Simulation summary

| Formula | Space group | Functional | Energy of mixing from MgIrRhAl and CdIrRhAl in the F-43m structure [meV/atom] |
|---|---|---|---|
| MgCdIr2Rh2Al2 | P-4m2 | RPA@r²SCAN | -6.822 |